r2SCAN+rVV10 predicts that Ga-doped wurtzite Al$_{0.67}$Sc$_{0.33}$N with Ga on 8.33% of cation sites ((0001) epitaxial film, -1% biaxial strain, alloy modeled by one Al$_{28}$Sc$_{16}$Ga$_{4}$N$_{48}$ SQS) has an effective coordination of N atoms of 3.8 and a mean bond distance of N to its bonded neighbours of 1.944 angstrom. r2SCAN+rVV10 predicts that In/Y co-substituted wurtzite AlN with cation-site fractions of 12.5% In and 12.5% Y (stress-free, Al$_{36}$In$_{6}$Y$_{6}$N$_{48}$ SQS supercell, one configuration) has an effective coordination of N atoms of 3.6 and a mean bond distance of N to its bonded neighbours of 1.938 angstrom. r2SCAN+rVV10 gives zb-Al$_{0.75}$Sc$_{0.25}$N:Lu with Lu on 4.17% of cation sites (stress-free, Al$_{34}$Sc$_{12}$Lu$_{2}$N$_{48}$ SQS supercell, one configuration) an effective coordination of N atoms of 3.8 and a mean bond distance of N to its bonded neighbours of 1.944 angstrom. r2SCAN+rVV10 gives rock salt GaN with Zn on 16.7% of the cation sites and Nb on 8.33% of the cation sites (stress-free, one quasi-random Ga36Zn8Nb4N48 cell) an effective coordination of N atoms of 5.7 and a mean bond distance of N to its bonded neighbours of 2.116 angstrom. r2SCAN+rVV10 gives Ca/Si co-substituted wurtzite GaN with cation-site fractions of 16.7% Ca and 16.7% Si ((0001) epitaxial film, +2% biaxial strain, alloy modeled by one Ga$_{32}$Ca$_{8}$Si$_{8}$N$_{48}$ SQS) an effective coordination of N atoms of 3.3 and a mean bond distance of N to its bonded neighbours of 1.918 angstrom. r2SCAN+rVV10 predicts that wurtzite-type Al$_{0.75}$Sc$_{0.25}$N containing Zr at 6.25% of cation sites and charge-balancing cation vacancies at 2.08% of cation sites ((0001) epitaxial film, +1% biaxial strain, alloy modeled by one Al$_{32}$Sc$_{12}$Zr$_{3}$N$_{48}$ SQS) has an effective coordination of N atoms of 3.7 and a mean bond distance of N to its bonded neighbours of 1.951 angstrom. r2SCAN+rVV10 gives B-doped wurtzite Al$_{0.75}$Sc$_{0.25}$N with B on 12.5% of cation sites (stress-free, Al$_{30}$Sc$_{12}$B$_{6}$N$_{48}$ SQS supercell, one configuration) an effective coordination of N atoms of 3.0 and a mean bond distance of N to its bonded neighbours of 1.804 angstrom. r2SCAN+rVV10 predicts that rock salt AlN with Mg on 8.33% of the cation sites and Zr on 8.33% of the cation sites (stress-free, one quasi-random Al40Mg4Zr4N48 cell) has an effective coordination of N atoms of 5.8 and a mean bond distance of N to its bonded neighbours of 2.054 angstrom. r2SCAN+rVV10 predicts that wurtzite AlN with Sr on 8.33% of the cation sites and Si on 8.33% of the cation sites (stress-free, one quasi-random Al40Sr4Si4N48 cell) has an effective coordination of N atoms of 3.6 and a mean bond distance of N to its bonded neighbours of 1.886 angstrom. r2SCAN+rVV10 gives antipolar Pbca Hf$_{0.5}$Zr$_{0.5}$O$_{2}$ co-doped with 6.25% Nb on the cation sublattice and 3.12% N on the anion sublattice (stress-free, Hf$_{15}$Zr$_{15}$Nb$_{2}$O$_{62}$N$_{2}$ SQS supercell, one configuration) an effective coordination of N atoms of 3.8, a mean bond distance of N to its bonded neighbours of 2.107 angstrom, an effective coordination of O atoms of 3.4 and a mean bond distance of O to its bonded neighbours of 2.136 angstrom. r2SCAN+rVV10 gives NaCl-type AlN with 25% Ca and 25% Hf substitution on the cation sublattice (stress-free, Al$_{24}$Ca$_{12}$Hf$_{12}$N$_{48}$ SQS supercell, one configuration) an effective coordination of N atoms of 4.6 and a mean bond distance of N to its bonded neighbours of 2.116 angstrom. r2SCAN+rVV10 gives rock-salt Al$_{0.67}$Sc$_{0.33}$N doped with 33.3 at.% Ga (cation basis) (stress-free, Sc$_{16}$Al$_{16}$Ga$_{16}$N$_{48}$ SQS supercell, one configuration) an effective coordination of N atoms of 5.8 and a mean bond distance of N to its bonded neighbours of 2.122 angstrom. r2SCAN+rVV10 gives Zn-Si co-doped h-BN-like GaN (12.5% Zn, 12.5% Si of cation sites), constrained to be planar (stress-free, Ga$_{36}$Zn$_{6}$Si$_{6}$N$_{48}$ SQS supercell, one configuration) an effective coordination of N atoms of 3.5 and a mean bond distance of N to its bonded neighbours of 1.920 angstrom. r2SCAN+rVV10 predicts that wurtzite Al0.75Sc0.25N with Lu on 2.08% of the cation sites (stress-free, one quasi-random Al35Sc12LuN48 cell) has an effective coordination of N atoms of 3.8 and a mean bond distance of N to its bonded neighbours of 1.934 angstrom. r2SCAN+rVV10 predicts that wurtzite AlN with Mg on 12.5% of the cation sites and Hf on 12.5% of the cation sites, with the dopants filling adjacent basal planes in turn (stress-free, Al36Mg6Hf6N48 cell) has an effective coordination of N atoms of 3.9 and a mean bond distance of N to its bonded neighbours of 1.931 angstrom. r2SCAN+rVV10 predicts that Mg/Si co-substituted wurtzite AlN with cation-site fractions of 12.5% Mg and 12.5% Si (stress-free, Al$_{36}$Mg$_{6}$Si$_{6}$N$_{48}$ SQS supercell, one configuration) has an effective coordination of N atoms of 3.8 and a mean bond distance of N to its bonded neighbours of 1.875 angstrom.